DFT results

Within r²SCAN, MnCoRuGa (F-43m) is found to have a bulk modulus of 184 GPa.